Simulation summary

With ωB97M-V//PBE0-D3(BJ), we obtain for the gas-phase reaction Si(CH3)3(N(C(CH3)(NCH3))(CH3)) → Si(CH2)(CH3)(N(C(CH3)(NCH3))(CH3)) + CH4 (remark: not checked against measurements) a molar reaction enthalpy at 298 K of 171.3 kJ/mol.